Simulation summary

hydroxylated α-quartz SiO2(0001) (9.7 geminal OH/nm²), C atom (in C8H25N4Zr; bonded to 3 H and N; one of 8 alike) of reacted Zr(NMe2)4 (turned into C8H25N4Zr (with H from the slab, on O)), coverage 0.70 per nm²
functional: HSE06 ΔSCF on r2SCAN+rVV10 geometries
remark: not checked against measurements; other products may be lower
C 1s XPS chemical shift referenced to carbon bonded to 3 H and N in gaseous tetrakis(dimethylamido)zirconium(IV): -0.14 eV